formula	space group	method	estimated energy of Eu²⁺'s lowest 4f-5d absorption [eV]
Ba$_2$InTaO$_6$	Fm-3m	r2SCAN+U ΔSCF, scaled to measurement	3.31
Ba$_3$Si$_4$B$_4$O$_{17}$	P1	r2SCAN+U ΔSCF, scaled to measurement	3.11